DFT results

- amorphous phase of In-Ga-Zn-O with 2:1:2 cation stoichiometry, 14 Ga atoms, sample 5, generated by quenching, no defect introduced: r2SCAN meta-GGA (remark: not checked against measurements; a learned potential made the glass) initial-state contribution to the gallium 1s binding-energy shift, averaged over the 11 atoms bonded to 4 O and referenced to the average of all gallium atoms 0.03 eV, initial-state contribution to the gallium 1s binding-energy shift, averaged over the 3 atoms bonded to 5 O and referenced to the average of all gallium atoms -0.12 eV